crystal & case & method & remark & harmonic vibrational frequency [cm^-1] \\
\hline
alpha-cristobalite SiO$_2$ (101) surface carrying 4.9 × 10¹⁴ single silanols/cm² & band of the N-N stretch of NH bonded to Hf and N (mixed with the symmetric N-C stretch of CH3 bonded to N; rock of CH3 bonded to N; one mode per cell) at the reacting site after the step O-HfCl3* + Me2NNH2 → O-HfCl2(NHNMe2)* + HCl (earlier: HfCl4 binds at O-H and loses Cl as HCl), cell covering 1.6 square nanometres & r2SCAN+rVV10 & such values missed their lab check in r2SCAN+rVV10; the product may have lower forms & 1024 \\